With r2SCAN meta-GGA, we obtain for a sheet of TiSe2 (+3% biaxial strain in its plane) an electron affinity χ of 5.5 eV.

With MS2, we obtain for a free-standing 2D crystal of MgI2 (uniaxial ΔL/L0 = +1.6% along the in-plane direction orthogonal to a shortest lattice vector) an electron affinity χ of 2.6 eV.

Calculations on a free-standing 2D crystal of NbWReS6 (isotropic in-plane strain of +3.6%) with DFT (PBE) yield an electron affinity χ of 4.9 eV.

Calculations on a sheet of Sb2Se2Te with HSE06 hybrid DFT (remark: doubtful) yield an electron affinity χ of 4.2 eV.

Calculations on a sheet of SbAsN2 (+0.75% biaxial strain in its plane) with revPBE yield an electron affinity χ of 2.9 eV.

With HSE06@PBE, we obtain for a free-standing 2D crystal of ZnTeO4 an electron affinity χ of 5.8 eV.

Calculations on a free-standing 2D crystal of Sb2STe2 (isotropic in-plane strain of +2.25%) with HSE06@PBE (remark: doubtful: the k-points may have missed a band edge, or a crossing of bands) yield an electron affinity χ of 4.8 eV.

Calculations on a free-standing 2D crystal of HfTe2 (isotropic in-plane strain of +3%) with PW91 yield an electron affinity χ of 4.8 eV.

With HSE06@PBE, we obtain for a sheet of LaTe2I2 (on the lattice of HfTe2I2) an electron affinity χ of 4.7 eV.

Calculations on a free-standing 2D crystal of MoSeTe with DFT (PBE) (remark: doubtful) yield an electron affinity χ of 4.2 eV.

With PW91, we obtain for a free-standing 2D crystal of Ga2SeS (uniaxially strained by -1% along a shortest lattice vector) (remark: doubtful) an electron affinity χ of 3.9 eV.

With WC, we obtain for a sheet of CdBiSe2Cl an electron affinity χ of 4.9 eV.

Calculations on a free-standing 2D crystal of SnGeS2 with r2SCAN meta-GGA (remark: doubtful) yield an electron affinity χ of 3.6 eV.

With DFT (PBE), we obtain for a free-standing 2D crystal of BiIn2SbTe6 (uniaxially strained by -2% along a shortest lattice vector) (remark: doubtful) an electron affinity χ of 4.9 eV.

Calculations on a free-standing 2D crystal of CrI2 with revPBE yield an electron affinity χ of 4.3 eV.

With revPBE+D3(BJ), we obtain for a sheet of AuCl an electron affinity χ of 3.6 eV.